We ran DFT-HSE06 on the complex formed by zinc on the aluminum site and an oxygen-site vacancy in alpha-Al2O3 (R-3c) (charge 0, spin 1/2, about C1 symmetry, nucleus: Al with 5 O at 1.83 to 1.95 Å, 3.09 Å from the atom with the most spin) and found that its quadrupole coupling constant C_Q(²⁷Al) is 7.03 MHz, its asymmetry parameter η is 0.30, its spin density integrated over the atom's Voronoi cell is 0.196 electrons, its site-projected net spin of s character (PAW sphere) is 0.015 electrons, its p-orbital spin population in the atom's PAW sphere is 0.028 electrons and its d-projected spin magnetization within the atom's PAW sphere is 0.011 electrons. We ran DD-PBE0 on HSE06 geometries on the complex formed by silicon on the aluminum site and an aluminum-site vacancy in wurtzite AlN (charge 0, spin 1, about C1 symmetry, nucleus: Al with 4 N at 1.86 to 1.92 Å, 5.03 Å from the atom with the most spin) and found that its quadrupole coupling constant C_Q(²⁷Al) is -3.78 MHz and its spin density integrated over the atom's Voronoi cell is 0.000 electrons. When the complex formed by aluminum on the zirconium site and fluorine on the oxygen site in ZrHfO4 (Pc) (polar orthorhombic phase, Hf and Zr in alternate (001) planes, charge -1, spin 1/2, on the O site with 1 Hf and 2 Zr at a mean 2.11 Å, about C1 symmetry, nucleus: Al with 5 O at 1.90 to 1.98 Å and 1 F at 1.93 Å, part of the defect, 3.95 Å from the atom with the most spin) is calculated with PBEsol on HSE06 geometries, the quadrupole coupling constant C_Q(²⁷Al) is 4.29 MHz and the spin density integrated over the atom's Voronoi cell is 0.001 electrons.